Computed values

Fe(i) diffusion in monoclinic ZrO2 (path: the lowest for long-range travel along one line, charge +3) was studied in HSE (remark: a change of spin could lower the barrier; a rival form or path lies close; the supercell may bias an open shell's anisotropy; not checked against measurements), where its ΔP_min, lowest principal value of the transition-state elastic dipole tensor less the orientational average of the ground-state one (P > 0 for expansion) equals -0.3 eV, its intermediate principal component of the activation elastic dipole, saddle point minus orientation-averaged ground state (positive if it expands the crystal) equals 7.7 eV and its maximum eigenvalue of the elastic dipole difference P_saddle − ⟨P_gs⟩, with ⟨ ⟩ the average over orientations (positive = expansive) equals 19.5 eV.

Within r2SCAN+rVV10, the reaction SnH3* + H* → SnH2* + H2(g) (elimination from an adsorbed fragment; the group's H leaves with the other site's H) at the two atoms of one dimer (Si-SnH3 and Si-H) on otherwise saturated H/Si(001)-(2×1) surface (cell area 2.36 nm²) (remark: not checked against measurements) is found to have a ΔE_rxn,sep at the best site found of 1.06 eV.

The Pb(Zn) defect in zinc-blende ZnS (defect charge of 0) was studied in r²SCAN (remark: such values missed their lab check, which had only other elements), where its S 2p ΔBE (initial state, defective minus perfect crystal, 4-atom average at 2.7 Å from the defect center) equals -0.35 eV, its Zn 2p ΔBE (initial state, defective minus perfect crystal, 11-atom average at 3.9 Å from the defect center) equals 0.01 eV, its S 2p ΔBE (initial state, defective minus perfect crystal, 4-atom average at 4.5 Å from the defect center) equals 0.05 eV and its Zn 2p E_B(defective) − E_B(pristine) in the initial-state picture for an atom 5.4 Å from the defect centre equals 0.02 eV.

The reaction O(surface) + H2S(g) → S(surface) + H2O(g) on initially bare α-MoO3(010), after replacing 3.1 O per nm² by S (1.29 nm² supercell) was studied in r2SCAN+rVV10 (remark: not checked against measurements; the slab may be too thin), where its average ΔE of reaction over the coverage range from zero to the present coverage equals -0.13 eV and its average reaction energy from 1.5 per nm² to this coverage equals -0.13 eV.

Within HSE, HfO2:La (tetragonal P42/nmc, 6.25 cat.% La, compensating V_O at 1.56% of O sites, dopants sequentially filling adjacent cation planes ⊥ polar-phase c axis) (no external stress, supercell composition Hf30La2O63) (remark: not checked against measurements; the tetragonal cell is distorted, and is tetragonal only on average) is found to have a smallest pseudocubic lattice constant of 5.111 Å, a pseudocubic lattice parameter b_pc, with a_pc ≤ b_pc ≤ c_pc of 5.118 Å and a max(a_pc, b_pc, c_pc) of 5.177 Å.

The reaction 1/2 S2(g) → S(surface) on initially bare W(110), after adsorbing 10.6 S per nm² (0.85 nm² cell) was studied in r2SCAN+rVV10 (remark: this method missed its lab check), where its average ΔE of reaction over the coverage range from zero to the present coverage equals -3.34 eV and its average reaction energy from 7.1 per nm² to this coverage equals -2.22 eV.

Sr-doped antipolar orthorhombic Pbca Hf0.5Zr0.5O2 with 3.12% Sr on the cation sites and 1.56% charge-compensating O vacancies on the O sites (Zr16Hf15SrO63 SQS supercell, one configuration, matched to the polar phase's (001) plane at +1% biaxial strain, own lowest-energy orientation) was studied in r2SCAN+rVV10, where its effective coordination number of strontium equals 6.3, its mean bond length at Sr sites equals 2.467 Å, its effective coordination number of hafnium equals 6.7, its mean bond length at Hf sites equals 2.132 Å, its effective coordination number of zirconium equals 6.7 and its mean bond length at Zr sites equals 2.150 Å.

Within rev-vdW-DF2, SiH4 on CH3-covered, Si-terminated NbSi2(10-12) (CH3 coverage 7.8 nm⁻²) (supercell area of 1.53 nm²) (remark: the surface itself rearranges; the layer rearranges into a higher form than its reference, and a lower one may exist; may include a further rebuilding of the surface) is found to have a nearest-neighbour Si_ads–Nb_surf distance of 2.59 Å, a shortest Si-Si bond length at the adsorbate/surface interface of 2.72 Å, a nearest-neighbour H_ads–Nb_surf distance of 1.87 Å and a longest Si-H bond length in the adsorbate of 1.79 Å.

An O atom (bonded to 3 In; 3.94 Å from the defect) at an O vacancy (charge +2; the missing O was bonded to 2 In and 1 Ga; nearest metals Ga at 2.3 Å, In at 2.5 Å, In at 2.5 Å, Ga at 2.6 Å and In at 2.9 Å) in a-In-Ga-O (cation ratio In:Ga = 3:1) was studied in r²SCAN (remark: such values missed their lab check; a learned potential made the glass), where its ¹⁷O quadrupolar coupling constant C_Q equals 2.82 MHz and its η_Q equals 0.81.

a free-standing Hf0.5Zr0.5O2 slab (parent phase: polar orthorhombic Pca21, orientation: (011), cation layers: 8) (P along c, Hf and Zr ordered on alternate planes, 1 NH substituted for as many O per 37 Å² on each face) was studied in HSE06 on r2SCAN+rVV10 geometries (remark: not checked against measurements; it may have no barrier to the lower form; sensitive to the arrangement of H; only metastable), where its ΔE_vac (P+ surface minus P− surface) equals -1.21 eV.

Within r2SCAN+rVV10, a H monomer on Ag(110) (remark: not checked against measurements) is found to have an adsorption energy relative to the free atom (negative = bound) of -2.163 eV.

Within PBEsol ΔSCF on r2SCAN+rVV10 geometries, an O atom (in CH3O; bonded to C, and to 3 Zn of the surface) of the adsorbed product of the step OH* + MeOH → OMe* + H2O on hydroxylated wurtzite ZnO(0001) surface with 5.6 OH per nm² in bridge sites (adsorbed at a surface density of 0.92 × 10¹⁴ per cm²) (remark: not checked against measurements; the slab has an unscreened polarization field; the product may have lower forms) is found to have an O 1s core-electron binding energy shift (ΔCEBE) relative to O bonded to H and C in an isolated methanol molecule of -4.70 eV.

The F(i) defect in Co (P6_3/mmc) (FM, other low-energy site, F–Co CN = 4, distance to nearest ideal Co site = 1.49 Å) was studied in RPBE (remark: not checked against measurements), where its site energy relative to the RPBE ground-state site (F with 6 Co neighbours), no zero-point correction equals 0.09 eV.

Within r2SCAN on HSE06 geometries, Zr on Hf's site next to Zr on Hf's site in HfO2 (Pca21) (charge -1, spin 1/2, about C1 symmetry, nucleus: O with 1 Hf at 2.03 Å and 2 Zr at 2.08 to 2.12 Å, 2.12 Å from the atom with the most spin) (remark: the electron may be partly the host's own) is found to have a ¹⁷O nuclear quadrupole coupling e²Qq/h of 1.27 MHz and a net spin within the atom's Voronoi cell of 0.033 electrons.

Within r2SCAN+rVV10, a 6-layer stack of WSe2 in AbA BcB AbA CaC AbA BcB stacking (sites lettered from the bottom, anions in capitals) is found to have an interlayer distance between the facing atomic planes of layers 1 and 2 from the bottom of 3.274 Å, an interlayer distance between the facing atomic planes of layers 2 and 3 from the bottom of 3.265 Å, an interlayer distance between the facing atomic planes of layers 3 and 4 from the bottom of 3.265 Å, an interlayer distance between the facing atomic planes of layers 4 and 5 from the bottom of 3.265 Å and an interlayer distance between the facing atomic planes of layers 5 and 6 from the bottom of 3.275 Å.

Within r2SCAN+rVV10, the band of the skeletal bend at CH bonded to two C and Ru (mixed with the skeletal bend at Ru bonded to five C and four Ta; bend of CH bonded to two C and Ru; the higher in wavenumber of 2 such; 2 modes per cell) at the reacting site after the step RuCp2 → Ru(C5H5)* + C5H5* on bare tantalum (110) substrate (1.2 nm² surface cell) (remark: the product may have lower forms) is found to have a band composition (share of the assigned motion) of 55 %.

Within harmonic transition-state theory on r2SCAN+rVV10//rev-vdW-DF2, the reaction Ni(CH2CHCH2)(Cp)* + H* → Ni(CH2CHCH2)* + CpH* on Ni/Si-terminated NiSi(111) precovered with 2.6 H per nm² (1.16 nm² cell) (remark: the same calculation in rev-vdW-DF2 missed its lab check on clean surfaces' barriers; the layer rearranges into a higher form than its reference, and a lower one may exist; DFT didn't follow the whole path; may be too fast, as any rise to the separated fragments isn't counted) is found to have a log10 of the forward rate constant in s⁻¹ at 200 °C, per site at unit coverages of 3.2, a log10 of the forward rate constant in s⁻¹ at 300 °C, per site at unit coverages of 4.9 and a log10 of the forward rate constant in s⁻¹ at 400 °C, per site at unit coverages of 6.2.

Within r2SCAN+rVV10 on rescaled r2SCAN geometries, phosphorus trapped by the cobalt vacancy in CoSi2 (Fm-3m) (P at a site neighboring 8 Si) (remark: not checked against measurements) is found to have a binding energy of interstitial phosphorus to the vacancy excluding ZPE (positive for attraction) of 1.83 eV and a P–vacancy binding energy (relative to interstitial P, positive for attraction, with r2SCAN ZPE correction) of 1.84 eV.

heavily doped InP (F-43m) with 3.12% substitution of In by Ti ([Ti] = 6.1×10²⁰ cm⁻³) (q = 0 dopants in a periodic supercell, undoped-host r2SCAN+rVV10 lattice parameters, -42m site symmetry, scalar-relativistic) was studied in LAK on r2SCAN geometries (remark: not checked against measurements; another form is close in energy, and other methods may prefer it), where its calculated mean energy of the 2nd-lowest majority-channel Ti d in-gap level relative to the valence band top equals 1.52 eV, its calculated bottom of the second-lowest majority-spin Ti d level in the gap (above the valence band edge) equals 1.48 eV, its calculated top of the second-lowest majority-spin Ti d level in the gap (above the valence band edge) equals 1.56 eV, its filling of the second-lowest majority-spin Ti d level in the gap equals 0.0 % and its share on Ti of the second-lowest majority-spin Ti d level in the gap equals 78 %.

Within rev-vdW-DF2, the surface reaction Mo(CH3)Cl3* + H* ⟶ MoCl3* + CH4* on the Mo(111) slab (remark: this method missed its lab check; only an estimate, as no saddle converged; further bonds break past the saddle) is found to have an activation barrier from reactants adsorbed at infinite separation of 0.74 eV.

Within GGA-PBEsol, an adatom of zirconium on the C49 ZrSi2(130) surface whose outermost layer is silicon (bulk-terminated, minimum-surface-energy termination) (remark: the same calculation in r2SCAN missed its lab check on pure metals' adatoms; its lowest form is Si vacancy plus Si adatom plus Zr adatom; a lower path may exist; may depend on the cell's size; uses lower magnetic states in which it wasn't relaxed; this ideal face wouldn't be stable in equilibrium) is found to have a diffusion barrier E_m along [001] of 0.87 eV, a diffusion activation energy Q = E_f + E_m along [001], stoichiometric crystal at 300 °C of 2.71 eV, a transition state energy E_TS along [001] with the unreconstructed defect as the energy zero of 0.70 eV, a migration energy perpendicular to [001] of 2.61 eV, a diffusion activation energy normal to [001], including the defect formation energy, for the stoichiometric crystal at 300 °C of 4.46 eV and an energy barrier for migration transverse to [001] from the lowest metastable minimum on the path of 2.23 eV.

the elementary step TaCl5* → TaCl4* + Cl* on the Si termination of TaSi2(10-12) at 17.7 nm⁻² Ta precoverage (supercell area of 1.53 nm²) was studied in harmonic transition-state theory on optB88-vdW//rev-vdW-DF2 (remark: the same calculation in rev-vdW-DF2 missed its lab check on clean surfaces' barriers; the surface itself rearranges; an adsorbed state may be short-lived; it may split as it lands; the layer has a lower arrangement that the search missed; may be too fast, as any rise to the separated fragments isn't counted), where its log₁₀ of the forward rate constant k_f (s⁻¹) at 200 °C equals 8.1, its log₁₀ of the forward rate constant k_f (s⁻¹) at 300 °C equals 8.9 and its log₁₀ of the forward rate constant k_f (s⁻¹) at 400 °C equals 9.4.

Mg(B)-V(N) in BN (F-43m) (charge -1, spin 1/2, about Cs symmetry, nucleus: B with 4 N at 1.56 Å, 2.46 Å from the atom with the most spin) was studied in DD-PBE0 on HSE06 geometries, where its isotropic ¹¹B hyperfine coupling constant equals 13.3 MHz, its ¹¹B anisotropic hyperfine constant b (A∥ = a + 2b) equals 1.31 MHz, its nuclear quadrupole coupling constant of ¹¹B equals -0.09 MHz and its net spin within the atom's Voronoi cell equals 0.013 electrons.

the reaction Ir(MeCp)(cod)* → Ir(cyclo[C(CH2)CHCHCHCH])(cod)* + H* on Ir(211) precovered with 5.5 H per nm² (1.82 nm² cell, cod: 1,5-cyclooctadiene) was studied in optB88-vdW//rev-vdW-DF2 (remark: the same calculation in rev-vdW-DF2 missed its lab check on clean surfaces' barriers; the barrier may be far too high, as the path may not begin at the reactant's lowest pose; it binds differently on the clean surface), where its ΔE_a,app (covered − clean), with gas-phase reference states equals 1.55 eV.